Computed values

LAK gives double perovskite cesium sodium indium chloride an average volume per atom of 29.1 Å³ per atom.
PBEsol predicts that SbTe3 (R3m) has a ΔEf of 0.05 eV per atom.
PBE gives B2 NiAl (Pm-3m) (-2.4% uniaxial strain along [001], other dimensions held) an average nearest-neighbor distance of 2.485 Å, a minimum first-shell coordination distance d_min of Ni of 2.485 Å and a distance from Ni to its farthest first-shell neighbor of 2.485 Å.
GFN1-xTB (tight binding) predicts that ordered In0.5Al0.5P (P3m1, No. 156) ((0001) in-plane biaxial strain of +1%, no out-of-plane cell relaxation) has a strain energy Es of 2.159 meV/atom and a mean in-plane normal stress in the tension-positive convention of 1.488 GPa.
rev-vdW-DF2 predicts that MgO3Pb2 (P4mm, No. 99) has an average volume per atom of 18.3 Å³ per atom.
PBE gives MoN2Zr (P-6m2, No. 187) a ΔEf of -0.89 eV per atom.
r2SCAN gives GeSb2SnTe5 (Cm, No. 8) (uniaxially strained by +1% along [001]) a calculated band-gap energy of 0.00 eV.
PBEsol gives BiLiMg (F-43m, No. 216) a bulk modulus of 37 GPa.